[PBEsol] Au3Pd5Sn8 (Pm): mass per unit volume = 10.43 g/cm3, mean nearest-neighbor separation = 2.729 Å, lattice parameter a = 7.218 Å, cell parameter along the b axis = 4.076 Å, cell parameter along the c axis = 11.21 Å, angle between the a and c axes of the conventional cell = 90.08 °
[PBE] tetragonal lithium manganese arsenate (I-4, No. 82), +0.8% uniaxial strain along [001]: lattice parameter a = 4.961 Å, cell parameter along the c axis = 8.015 Å, mass per unit volume = 3.380 g/cm3, mean nearest-neighbor separation = 1.819 Å, shortest bond length from O to its first coordination sphere = 1.728 Å, maximum first-shell bond length around oxygen = 1.728 Å
[PBE] tetragonal silicon disulfide (I-42d, No. 122), -1.5% uniaxial strain along [100]: wavenumber of the lowest-lying optical phonon at the Brillouin zone centre (negative if imaginary) = 115.9 cm-1
[LDA] tetragonal scandium aluminate (I4/mcm, No. 140): calculated electronic band gap = 2.67 eV
[r²SCAN+D3(BJ)] cubic aluminum antimonide: calculated direct band gap = 2.182 eV; vs measured: smallest direct gap 2.22 eV (300 K)
[BLYP] monoclinic VTi2HfO8 (Pm, No. 6), +1.6% uniaxial strain along [100]: highest spin moment of any atom = 0.982 μB
[PBEsol] hexagonal antiperovskite Ba3NaN: ΔEf = -0.37 eV atom⁻¹
[SevenNet-l3i5 (machine-learned potential)] monoclinic AlGa2InO6 (Cm, No. 8): modulus of rigidity (Hill average) = 62.67 GPa, polycrystalline Young's modulus (Hill) = 164.4 GPa, νH = 0.312, isotropic aggregate VP = 6.477 km s⁻¹, aggregate shear-wave velocity VS = 3.386 km s⁻¹, elastic Debye temperature θD = 500.2 K